Simulation summary

1. Y₂MoAl₃ (space group #166): r2SCAN density of states within about 0.2 eV of the Fermi energy 0.732 states/eV per atom, free-carrier plasma energy averaged over all directions 3.395 eV, intraband plasma frequency ω_p (E ∥ ab) 3.303 eV, unscreened plasma frequency along c 3.572 eV, bulk resistivity × MFP, directional mean 16.51 10⁻¹⁶ Ω m², ρ_0λ within the basal plane 17.50 10⁻¹⁶ Ω m²
2. BaRu₂GeAs (space group #107): vdW-DF3-opt1 density of states within about 0.2 eV of the Fermi energy 0.458 states/eV per atom